Calculated properties

r2SCAN meta-GGA run on rhombohedral CaMgTi2O6 in R3 (remark: signs depend on the cell's orientation) finished: Pockels tensor component r33 (electronic part) = 0.81 pm/V, Pockels tensor component r11 (electronic part) = 0.19 pm/V, Pockels tensor component r13 (electronic part) = 0.02 pm/V, Pockels tensor component r51 (electronic part) = 0.02 pm/V, Pockels tensor component r41 (electronic part) = 0.00 pm/V, Pockels tensor component r22 (electronic part) = 0.11 pm/V
HSE06+SOC run on monoclinic In6Se7 in P2_1/m, negative charge carriers (e⁻) finished: (S²σ/τ)_max at room temperature subject to abs(S) ≥ 100 μV/K = 2.4 ×10¹⁰ W/(m K² s)